Calculated properties

1. the reaction Mo(HF)(NH)* → Mo(NH)* + HF* on Mo/N-terminated β-Mo2N(001): RPBE//rev-vdW-DF2 (remark: this method puts whole depositions too far uphill; the program warned about an electronic state) ΔE_rxn (species adsorbed separately) 0.18 eV
2. the gas-phase dissociative ionization e⁻ + TiCl(NH2)2 → TiCl(NH2) + NH2⁺ + 2 e⁻: r²SCAN-D4//ωB97X-D3(BJ) (remark: not checked against measurements) thermodynamic threshold energy at 0 K 15.08 eV
3. reaction 1/2 [RhCl(PF3)2]2(g) + 1/4 N2H4(g) → Rh(s) + 2 PF3(g) + 1/4 N2(g) + HCl(g): ωB97M-V with measured sublimation enthalpies (remark: this method missed its lab check) enthalpy change of the reaction at 298 K 0.38 eV
4. surface reaction CH₃C(CH₂)CH₂* + O* ⟶ CH₃C(CH)CH₂* + OH* on the Mo(110) slab: optB88-vdW//rev-vdW-DF2 (remark: not checked against measurements) ΔE_rxn (species adsorbed separately) 0.75 eV
5. SnNi₂Hf₂ [P4₂/mnm], r2SCAN structure: r²SCAN with spin–orbit coupling areal ballistic conductance for transport normal to the (001) plane 0.310 ×10¹⁵ S/m², areal ballistic conductance for transport normal to the (100) plane 0.214 ×10¹⁵ S/m², areal ballistic conductance for transport normal to the (110) plane 0.211 ×10¹⁵ S/m², areal ballistic conductance for transport normal to the (101) plane 0.277 ×10¹⁵ S/m², areal ballistic conductance for transport normal to the (111) plane 0.262 ×10¹⁵ S/m²
6. Ge–H bond-breaking reaction of GeF₃-H with HF in water, 3 further explicit waters, etchant at 1 mol/L, associative path: ωB97M-V/SMD//B3LYP-D4 (remark: this method missed its lab check; ωB97M-V's barriers for Ge and SiGe are far above those from measured etch rates) largest free energy barrier at 25 °C measured from the reactants or any preceding minimum 84.1 kJ/mol, log10 of the Eyring rate constant per bond (s⁻¹) at 25 °C and 1 M etchant -1.9, log10 of the bimolecular Eyring rate constant per bond (L mol⁻¹ s⁻¹, 25 °C, dilute limit) -1.9
7. gas-phase dissociation MoCl5(SMe2)⁻ → MoCl4(SMe2) + Cl⁻: ωB97M-V//ωB97X-D3(BJ) (remark: not checked against measurements; far from the other functionals) energy of dissociation at 0 K 2.08 eV
8. clean (0001) facet of Ru, RuO4 adsorbed on a full inhibitor layer of 1,3-dimethylimidazol-2-ylidene (bound by IMe → C5H7N2* + ½ H2; 3.8 per nm²), less one molecule per cell,, 1.57 nm² cell: r²SCAN+rVV10 (remark: not checked against measurements) non-dissociative adsorption energy (negative if bound) -4.93 eV
9. non-crystalline In-Zn oxide of metal composition In:Zn = 1:1, O atom (bonded to 2 In and 2 Zn; 3.18 Å from the defect) at an O vacancy holding two H (charge +2; as one H on metal and a hydroxyl; the missing O was bonded to 2 In and 1 Zn; nearest metals Zn at 1.9 Å, In at 2.0 Å, In at 2.3 Å, In at 3.2 Å and In at 3.4 Å): HSE06 on r²SCAN geometries (remark: such values missed their lab check; a learned potential made the glass) ¹⁷O quadrupole coupling C_Q (eQV_zz/h) -2.26 MHz
10. InGaZnO₄ (amorphous, quench rate = 270 K/ps), O atom (bonded to 2 Ga and 1 Zn; 3.63 Å from the defect) at an O vacancy holding one H (charge -1; as H on metal; the missing O was bonded to 2 In, 1 Ga and 1 Zn; nearest metals In at 1.9 Å, Ga at 1.9 Å, Zn at 2.0 Å, In at 2.7 Å and Ga at 3.6 Å): HSE06 on r²SCAN geometries (remark: such values missed their lab check; a learned potential made the glass; it may ionize in a larger cell; metals trap two of the electrons, and in HSE06 such forms are almost never as stable as charge +1) ¹⁷O quadrupole coupling C_Q (eQV_zz/h) 4.89 MHz
11. reaction Ir(hfac)* → Ir* + hfac* on Ir(211), hfac: hexafluoroacetylacetonate: harmonic transition-state theory on RPBE//rev-vdW-DF2 (remark: the barrier may be too low, as DFT didn't follow the whole path) log₁₀ of the forward rate constant k_f (s⁻¹) at 200 °C 5.6, log₁₀ of the forward rate constant k_f (s⁻¹) at 300 °C 6.9, log₁₀ of the forward rate constant k_f (s⁻¹) at 400 °C 7.8, base-10 logarithm of the per-site reverse rate constant in s⁻¹ at 300 °C and unit coverages 5.4
12. surface dissociation step CH₃C(CH)OH* + * → CH₃C(CH)O* + H* on Al/Rh-terminated RhAl(110): RPBE//rev-vdW-DF2 activation barrier relative to the adsorbed reactant 0.35 eV
13. hydrogen-covered silicon (001)-2×1 surface containing nonrebonded SB steps, reaction SiCl2(g) + H* → SiHCl2* (insertion in a surface bond) at a surface Si atom at a step's edge, 4.73 nm² cell: HSE06-D3(BJ)//r²SCAN+rVV10 (remark: not checked against measurements) reactant adsorption energy (negative if bound) -0.68 eV, reaction energy with the separated reactants as the zero of energy, to the product -1.91 eV
14. bare AlN(10-10), surface Al atom (bonded to 3 N, and to O of the adsorbate; level with the adsorbate-free surface's top heavy atom) beside intact adsorbed CO2, coverage 1.08 per nm²: HSE06 ΔSCF on r²SCAN+rVV10 geometries (remark: its lab check passed, but had no case like this; its calibration, in a metal, may not carry over) Al 2p3/2 binding energy (referenced to the vacuum level of the adsorbate-free surface, calibrated to one measured line) 79.08 eV
15. SiH3I adsorbed on Si-terminated NiSi2(111): optB88-vdW//rev-vdW-DF2 (remark: the same calculation in rev-vdW-DF2 missed its lab check on binding energies) harmonic-oscillator adsorption free energy at 10 Pa, 200 °C 0.69 eV, harmonic-oscillator adsorption free energy at 10 Pa, 300 °C 0.92 eV, harmonic-oscillator adsorption free energy at 10 Pa, 400 °C 1.14 eV
16. amorphous In-Ga-Zn-O (In:Ga:Zn = 1:1:2), O atom (bonded to 1 In, 1 Ga and 2 Zn; 3.75 Å from the defect) at an O vacancy (charge +2; the missing O was bonded to 2 In and 1 Ga; nearest metals In at 2.2 Å, Ga at 2.5 Å, In at 2.5 Å, Zn at 3.4 Å and In at 3.9 Å): LAK on r²SCAN geometries (remark: such values missed their lab check; a learned potential made the glass; includes a lasting rearrangement of the glass) ¹⁷O quadrupole coupling C_Q (eQV_zz/h) -1.93 MHz
17. surface reaction CCO_ads → C2_ads + O_ads on single-crystal Pt(111): RPBE//rev-vdW-DF2 activation barrier relative to the adsorbed reactant 4.25 eV
18. wurtzite BeO [P6₃mc], arsenic atom occupying an oxygen lattice site, charge -1, no free-carrier scattering, 1e20 defects/cm³: HSE06 (partly with r²SCAN force constants) + T-matrix and Boltzmann transport (remark: the same calculation in r2SCAN missed its lab check on dopants that give free carriers; the change in the bonds probably reaches beyond the atoms calculated) average inverse relaxation time for phonon-defect scattering at 3 THz (mass term only) 3.1 ns⁻¹, average inverse relaxation time for phonon-defect scattering at 4 THz (mass term only) 15 ns⁻¹, average inverse relaxation time for phonon-defect scattering at 6 THz (mass term only) 270 ns⁻¹, average inverse relaxation time for phonon-defect scattering at 8 THz (mass term only) 160 ns⁻¹, average inverse relaxation time for phonon-defect scattering at 12 THz (mass term only) 54 ns⁻¹, average inverse relaxation time for phonon-defect scattering at 16 THz (mass term only) 75 ns⁻¹
19. zincblende BN, hydrogen at an interstitial site next to a silicon atom occupying a boron lattice site, charge 0, atom: B with 4 N at 1.57 to 1.60 Å, 1.6 Å from the defect: HSE06 ΔSCF on r²SCAN geometries (remark: such values missed their lab check, which had only other elements) B 1s binding energy shift with respect to the pristine bulk 0.29 eV
20. SiClI3 adsorbed on Co/Si-terminated CoSi(100): detailed balance with unit sticking on r²SCAN+rVV10//rev-vdW-DF2 (remark: the same calculation in rev-vdW-DF2 missed its lab check on binding energies; an adsorbate has partly split; the slab's lower magnetic state isn't used) log10(k_des/s⁻¹) at 200 °C -14.5, log10(k_des/s⁻¹) at 300 °C -9.0, log10(k_des/s⁻¹) at 400 °C -5.2
21. surface reaction CHCHCCHC* + O* ⟶ CCHCCHC* + OH* on the Ni(111) slab: rev-vdW-DF2 stretched C-H bond length in the TS geometry (bond breaking) 1.37 angstrom, d_TS(H-O), forming bond 1.27 angstrom, absolute value of the transition-state imaginary frequency, frozen slab 1576 cm⁻¹, Q_ads^TS (Bader, net) -1.74 e, ZPE correction to the forward barrier -0.16 eV
22. surface-hydroxylated m-HfO₂(1̄11) (2.3 OH_t and 2.3 OH_br per nm²), F atom (bonded to Cl, and to Hf of the surface) of intact adsorbed ClF3, coverage 0.76 per nm²: HSE06 ΔSCF on r²SCAN+rVV10 geometries (remark: not checked against measurements; partly dissociated, with a bond stretched by over 18%; at best metastable, as a reacted form is lower; less sure, as electrons probably drifted into a level that the hole pulls down) F 1s core-level shift relative to F bonded to Cl in gas-phase ClF₃ (heavy-atom neighbor at 1.71 Å) -1.17 eV
23. tetragonal polymorph of Hf₀.₅Zr₀.₅O₂ (P42/nmc) with 3.12% of its cation sites taken by La and 3.12% by Ta, stress-free, one quasi-random Hf15Zr15LaTaO64 cell: HSE06 on r²SCAN+rVV10 geometries (remark: the same calculation in r2SCAN+rVV10 missed its lab check) relative energy (polar Pca2_1 phase = 0) 47.4 meV per formula unit
24. Cl substituting for Al at the Σ5 (210)[001] symmetric tilt grain boundary in CsCl-type RuAl, substituting on the most compressed Al site, one solute atom per 1.19 nm²: r²SCAN (remark: not checked against measurements) impurity segregation energy with respect to a substitutional lattice site in bulk RuAl (negative if bound) -0.70 eV
25. amorphous Si3N4 with 4.3 NH2 and 4.3 NH per nm², reaction N-H* + Ru(tmm)(CO)3 → N-Ru(CO)3(tmm·H)* (Ru(tmm)(CO)3 = tricarbonyl(trimethylenemethane)ruthenium) at a full inhibitor layer of hexafluoroacetylacetone (enol) (bound by Hhfac + NH2* → C5HO2F6* + NH3; 1.7 per nm²), less one molecule per cell,, 1.16 nm² cell: r²SCAN+rVV10 (remark: one patch of a glass that a learned potential made; the slab has a lower form) H–C distance of the forming or breaking bond in the activated complex 2.32 angstrom, Ru–N distance of the forming or breaking bond in the activated complex 2.87 angstrom, N–H distance of the forming or breaking bond in the activated complex 1.02 angstrom, Ru–C distance of the forming or breaking bond in the activated complex 3.13 angstrom
26. C [Fd3̄m], antimony on a lattice site, net spin 0 μB at charge +1 and 1 μB at charge 0: r²SCAN (remark: one charge would lose its carrier to a band; the carrier changes its orbital on the way; depends on the cell's size; such barriers missed their lab check, and real ones can be far lower) classical electron capture barrier at charge +1 from the configuration coordinate diagram 0.01 eV
27. MoAl₅ [R3̄c], randomly located molybdenum vacancy defects (V_Mo), 6.2 per 100 lattice sites, or 38% of the Mo sites, atoms at rest, averaged over directions: PBEsol + Kubo-Greenwood (remark: not checked against measurements) residual (zero-temperature) resistivity 142 uOhm cm, ρ_res/c (c = defect concentration) 23 μΩ cm per % of sites
28. polar orthorhombic (Pca21) ZrO2 with Gd on 6.25% of the cation sites, Ge on 3.12% of the cation sites and compensating vacancies on 1.56% of the O sites, stress-free, one quasi-random Zr29Gd2GeO63 cell, uniform polarization reversal with oxygen crossing the cation planes, through Pbcm: LDA (remark: the same calculation in r2SCAN+rVV10 missed its lab check; real films switch at far lower fields) intrinsic coercive field from the maximum slope of the switching path, forward 18.0 MV/cm, intrinsic coercive field from the maximum slope of the switching path, backward 16.1 MV/cm
29. gas-phase reaction cyclo[C(CH2CH3)CH2CH2CH2CH] → cyclo[C(CH2CH3)CH2CH2CHCH] + H: ωB97M(2)//PBE0-D3(BJ) (remark: not checked against measurements) reaction enthalpy at 298 K 355.1 kJ/mol
30. a-SiO₂ (4.1 OH/nm²), reaction O-[C3H9Si]* + MoCp2H2 → O-MoH(C5H5)2* + [C3H9Si]H (MoCp2H2 = bis(cyclopentadienyl)dihydridomolybdenum) at a full inhibitor layer of (dimethylamino)trimethylsilane (bound by SiMe3(NMe2) + H* → SiC3H9* + C2H7N; 2.8 per nm²), 1.45 nm² cell: optB88-vdW//r²SCAN+rVV10 (remark: not checked against measurements; a spectator ligand has slipped on or left its metal; one patch of a glass that a learned potential made; the slab has a lower form) saddle-point energy relative to the isolated reactants 2.72 eV, activation barrier from the adsorbed state 3.52 eV
31. neutral He atom interacting with a neutral Sr atom in vacuum, lowest electronic state found, spin-unrestricted: scalar-relativistic r²SCAN N↑ − N↓ at 3.5 Å separation 0.00, N↑ − N↓ at 3.75 Å separation 0.00
32. H₃O⁺-assisted hydrolysis of Si(OSiH₃)(CH₃)₂–OSiH₃ (a cluster mimicking low-k organosilica) at the Si–O bond in water, 3 further explicit waters, etchant at 1 mol/L, associative path: ωB97M-V/C-PCM//B3LYP-D4 (remark: this method missed its lab check; in ωB97M-V/SMD it lies below a neighboring minimum, so is no barrier from that side; probably too high, as the hydronium must stay beside the bond) Gibbs energy of the Si–O cleavage transition state (TS2) at 25 °C measured from the reactants at infinite separation 81.7 kJ/mol